At the DFT-LDA level, BaCu2TiS4 (I222) (at 3 GPa) shows an electron effective mass m* of 0.58 m_e.
According to r²SCAN, Na2BaSrB2O6 (Cm) has an electron effective mass m* of 0.55 m_e.
According to GGA-PBEsol, 2H-CuGaO2 (P6_3/mmc) (+2% uniaxial strain along [0001], other dimensions held) has an electron effective mass m* of 0.44 m_e.
At the GGA-PBEsol level, gamma-Mg2GeO4 shows an electron effective mass m* of 0.32 m_e.
At the HSE level, Rb2AgNbO4 (I-42m) shows an electron effective mass m* of 0.59 m_e.
According to mBEEF, PbCdF4 (P4/mmm) (at 5 GPa) has an electron effective mass m* of 0.50 m_e.
According to HSE06+D3(BJ), HfZrS3Se (Pm) has an electron effective mass m* of 0.56 m_e.
At the rev-vdW-DF2 level, CH3Cl (Cmc2_1) shows an electron effective mass m* of 0.92 m_e.